## Ni$_5$CoSc$_6$ (space group Cmmm)
r2SCAN results
density of states at the Fermi level: 0.52 per eV per atom

## PtAuInTe3 (space group Cmcm)
r²SCAN+rVV10 results
density of states at the Fermi level: 0.33 per eV per atom

## RhNi$_3$Y$_2$ (space group R$\bar{3}$m)
r2SCAN results
density of states at the Fermi level: 0.98 per eV per atom

## GaIn$_2$Mg$_9$ (space group P4/mmm)
r2SCAN results
density of states at the Fermi level: 0.40 per eV per atom

## Rh$_3$Zr$_2$Y (space group P4/mmm)
r2SCAN results
density of states at the Fermi level: 0.77 per eV per atom

## CaSbS$_3$ (space group Pnma)
r2SCAN results
density of states at the Fermi level: 0.21 per eV per atom

## Zn$_2$Au$_2$La$_3$Ge$_4$ (space group Immm)
r2SCAN results
density of states at the Fermi level: 0.41 per eV per atom

## Ni2PdZn8 (space group Cmmm)
r2SCAN results
density of states at the Fermi level: 0.36 per eV per atom